At the r2SCAN ΔSCF on r2SCAN+rVV10 geometries level, a C atom (in C4F5; bonded to 2 F and C; 1.1 Å above the adsorbate-free surface's top heavy atom) of reacted hexafluorobutadiene (split into C4F5 (on Si) and F (on Si)) on (2×1)-reconstructed Si(100) surface with one Si–OH and one Si–H per dimer, all Si–OH on the same side of the row (θ = 0.85 nm⁻²) (remark: not checked against measurements; other products may be lower) shows a C 1s BE shift due to initial-state effects (ref. C bound to 2 F and C in C₄F₆ vapour) of -0.34 eV.

At the r2SCAN ΔSCF on r2SCAN+rVV10 geometries level, a C atom (bonded to 3 H and C) of intact adsorbed MeCHO on clean TiN(100) (θ = 0.86 nm⁻²) (remark: not checked against measurements) shows an initial-state part of the C 1s shift (relative to C bonded to 3 H and C in gaseous MeCHO, after adding the adsorbate-free surface's work function) of -1.39 eV.

At the r2SCAN ΔSCF on r2SCAN+rVV10 geometries level, a C atom (in C8H10O2Ru; bonded to 3 H and C; one of 2 alike) of the adsorbed product of the step Ru(dmbd)(CO)3 → Ru(dmbd)(CO)2* + CO* (dmbd = 2,3-dimethylbutadiene) on clean Mo(110) (θ = 0.89 nm⁻²) (remark: not checked against measurements; the product may have lower forms) shows an initial-state part of the C 1s shift (relative to C bonded to 3 H and C in gaseous Ru(dmbd)(CO)3, after adding the adsorbate-free surface's work function) of 0.15 eV.

According to r2SCAN ΔSCF on r2SCAN+rVV10 geometries, a C atom (in C3H9Si; bonded to 3 H and Si; one of 3 alike) of reacted SiHMe3 (split into C3H9Si (on O) and H (on Ru)) on Ru(0001), with a quarter layer of O in hcp hollows (2×2) (coverage 0.99 per nm²) (remark: not checked against measurements; other products may be lower) has an initial-state part of the C 1s shift (relative to C bonded to 3 H and Si in gaseous SiHMe3, after adding the adsorbate-free surface's work function) of 1.11 eV.

At the r2SCAN ΔSCF on r2SCAN+rVV10 geometries level, a C atom (in C4H11NSi; bonded to 2 H and Si) of the adsorbed product of the step O-SiMe2(NMe2)* + H → O-SiMe(NMe2)(CH2)* + H2 (earlier: SiMe2(NMe2)2 binds at O-H and loses NMe2 as HNMe2) on α-cristobalite SiO₂(101) with 4.9 Q³ silanols/nm² (θ = 0.61 nm⁻²) (remark: not checked against measurements; the product may have lower forms; about the mean of a spin-split line) shows an initial-state contribution to the C 1s core-level shift relative to C bonded to 3 H and Si in gas-phase SiMe2(NMe2)2 of 1.45 eV.

At the r2SCAN ΔSCF level, C on Al's site next to Cl on O's site in α-Al2O3 (R-3c) (charge +2, atom: C with 3 O at 1.29 to 1.30 Å, part of the defect) (remark: such values missed their lab check) shows an initial-state C 1s binding-energy shift with respect to the C_Al defect with charge +1 of 0.12 eV.